With r²SCAN+rVV10//rev-vdW-DF2, we obtain for Ru(CH3C(O)CHC(CH2)O) adsorbed on Ru(10-11) (remark: the same calculation in rev-vdW-DF2 missed its lab check) a formation energy relative to Ru(s), CH4(g), H2O(g) and H2(g) of 4.56 eV. Calculations on CH2CCHCCH2 adsorbed on the Mo (111) facet with r²SCAN+rVV10//rev-vdW-DF2 (remark: the same calculation in rev-vdW-DF2 missed its lab check) yield a ΔE_form (ref. CH4(g) and H2(g)) of 4.35 eV.